{"compound": "Ti6CoGa2", "space_group": "#189", "system": "Mn(Ti) (14-fold site), 8.33% Mn doping", "method": "DFT-r2SCAN", "density of electronic states g(E) within roughly 0.4 eV on either side of the Fermi level [states/eV per atom]": 0.929, "spin polarization ratio near the Fermi energy [%]": 5.31, "largest on-site spin moment [μB]": 3.634}
{"compound": "B2 ruthenium monosilicide", "system": "Nb(Si), 1 out of 16", "method": "DFT-HSE06", "density of electronic states g(E) within roughly 0.4 eV on either side of the Fermi level [states/eV per atom]": 0.115}
{"compound": "Sc6Se5S", "space_group": "C2/m", "method": "r2SCAN-L", "density of electronic states g(E) within roughly 0.4 eV on either side of the Fermi level [states/eV per atom]": 0.365}
{"compound": "SrPd2In", "space_group": "#166", "system": "neutral V(Pd), supercell of 32 atoms", "method": "DFT-PBEsol", "density of electronic states g(E) within roughly 0.4 eV on either side of the Fermi level [states/eV per atom]": 0.479}
{"compound": "Y2BiO2", "space_group": "#139", "method": "DFT (LDA)", "density of electronic states g(E) within roughly 0.4 eV on either side of the Fermi level [states/eV per atom]": 0.128}
{"compound": "Ag3Zn4Al4", "space_group": "#2", "system": "neutral V(Ag) (next to 2 Ag, 5 Al and 5 Zn), supercell of 33 atoms", "method": "DFT-HSE06", "density of electronic states g(E) within roughly 0.4 eV on either side of the Fermi level [states/eV per atom]": 0.272}
{"compound": "Sc2InSe", "space_group": "#194", "method": "DFT-r2SCAN", "density of electronic states g(E) within roughly 0.4 eV on either side of the Fermi level [states/eV per atom]": 0.563}
{"compound": "molybdenum triboride", "space_group": "#166", "system": "Al(B), 1 out of 24", "method": "DFT (LDA)", "density of electronic states g(E) within roughly 0.4 eV on either side of the Fermi level [states/eV per atom]": 0.144}
{"compound": "Ag6SnSb", "space_group": "#123", "system": "Ga(Sn), 1 out of 4", "method": "DFT-r2SCAN", "density of electronic states g(E) within roughly 0.4 eV on either side of the Fermi level [states/eV per atom]": 0.277}
{"compound": "YAg2Al2", "space_group": "#67", "method": "DFT-r2SCAN", "density of electronic states g(E) within roughly 0.4 eV on either side of the Fermi level [states/eV per atom]": 0.462}
{"compound": "Pt2Ni3Sn4", "space_group": "#156", "system": "neutral Ni(Pt) (8-fold site), supercell of 36 atoms", "method": "DFT-r2SCAN", "density of electronic states g(E) within roughly 0.4 eV on either side of the Fermi level [states/eV per atom]": 0.438}
{"compound": "NbMo3S4Se4", "space_group": "P-6m2", "system": "Cl substituting for Se (next to 3 Nb), 1 in 16", "method": "r2SCAN+D3(BJ)", "density of electronic states g(E) within roughly 0.4 eV on either side of the Fermi level [states/eV per atom]": 0.164}
{"compound": "Ru3Ir2", "space_group": "#187", "system": "Mn(Ir) (site 2 of 2), 8.33% Mn doping", "method": "DFT-r2SCAN", "density of electronic states g(E) within roughly 0.4 eV on either side of the Fermi level [states/eV per atom]": 0.862}
{"compound": "Nb2Mn3Rh", "space_group": "#194", "method": "HSE12s", "density of electronic states g(E) within roughly 0.4 eV on either side of the Fermi level [states/eV per atom]": 0.698}
{"compound": "Zr3GaC2", "space_group": "#194", "system": "neutral Zr(Ga), supercell of 36 atoms", "method": "DFT-r2SCAN", "density of electronic states g(E) within roughly 0.4 eV on either side of the Fermi level [states/eV per atom]": 0.288}
{"compound": "Cu3Au-type PtCu3", "system": "Ag(Pt), 1 out of 8", "method": "DFT-HSE06", "density of electronic states g(E) within roughly 0.4 eV on either side of the Fermi level [states/eV per atom]": 0.228}